First-principles data

r2SCAN run on SnTeS in P21/c finished: r2SCAN-calculated ε_inf = 7.36
r2SCAN run on (C4H4N2)(C2I2) in P-1 finished: r2SCAN-calculated ε_inf = 3.46
r2SCAN run on CaZn2Te3 in Cc finished: r2SCAN-calculated ε_inf = 6.43
r2SCAN run on GeAs4Se8 in F-43m finished: r2SCAN-calculated ε_inf = 13.82
r2SCAN run on Cu2TiSe3 in C2/m finished: r2SCAN-calculated ε_inf = 15.12
r2SCAN run on GaAl2Te3 in C2/m finished: r2SCAN-calculated ε_inf = 7.47
r2SCAN run on Cu3PSe4 (copper selenophosphate) in Pmn21 finished: r2SCAN-calculated ε_inf = 12.42
r2SCAN run on MgHgZn2S4 in I-42m finished: r2SCAN-calculated ε_inf = 5.51
r2SCAN run on monticellite (calcium magnesium orthosilicate) finished: r2SCAN-calculated ε_inf = 2.75
r2SCAN run on LuCuW2O8 in P2/c finished: r2SCAN-calculated ε_inf = 6.43
r2SCAN run on LuBi3O6 in R-3 finished: r2SCAN-calculated ε_inf = 5.21
r2SCAN run on Ga2SbP in P-4m2 finished: r2SCAN-calculated ε_inf = 12.59